In2Al3P2As3 (Cm), neutral P vacancy (next to 2 Al and 2 In), 30-atom cell, from the pure elements / HSE06 hybrid DFT (remark: doubtful: it includes the strain energy of another functional's geometry) / ΔEf 3.74 eV
Ba2O6SnTi (Fm-3m) / HSE06 hybrid DFT / calculated maximum gap around the Fermi energy 4.455 eV / calculated E_LUMO − E_HOMO 4.455 eV
O3PbZr (Pbam), Ge-for-Pb substitution (8-fold site), 1 of 8 replaced / HSE06 hybrid DFT / substitutional energy 0.31 eV
PtN2 (Pa-3), (001) surface, 7.2 Å film / DFT (PBEsol) / surface energy -0.43 J m-2
Hf2Nb2Se3STe4 (P1) / HSE06+D3(BJ) (remark: doubtful: the average over energy may be far from the value at the Fermi level itself, and can even change the other way) / average DOS within approximately ±0.4 eV of the Fermi level 0.403 states/eV per atom
Al3InP2Sb2(11-20) surface (R3m), t_film = 8.4 Å / DFT (PBEsol) / surface energy 0.61 J m-2
AlBiSe (P2_1/m), nanosheet, 2 layers thick / rVV10 / ionization energy 4.45 eV
Ge4NiPd3 (Pm), neutral Pd-on-Ni antisite, 32-atom host supercell, chemical potentials taken from the elemental phases / r2SCAN meta-GGA / ΔEf -0.39 eV